When CrAlGa3 (space group R-3m) is calculated with r2SCAN (remark: doubtful: the cell and its end members may not have kept one structure), the CrGa4–CrAl4 mixing energy (Im-3m endmembers as reference) is -9.409 meV atom⁻¹.
We ran HISS on CrAl2Ga2 (space group Fmmm) (remark: doubtful: the cell and its end members may not have kept one structure) and found that its CrGa4–CrAl4 mixing energy (Im-3m endmembers as reference) is -12.67 meV atom⁻¹.